Calculated properties

In3Ru, slab model of the (100) surface, film thickness ~10 Å
functional: vdW-DF
E_vac − EF: 3.84 eV